Simulation summary

Calculations on the (100) face of cerium cobalt germanide CeCoGe3 (space group I4mm) (8.5 Å film) with optPBE-vdW (remark: doubtful: it includes the strain energy of another functional's geometry) yield a surface energy of 1.03 J/m2. Calculations on intermetallic YNi2CuGa4 (space group R-3m) with vdW-DF2 (remark: doubtful: it includes the strain energy of another functional's geometry) yield an energy of formation of -0.18 eV/atom.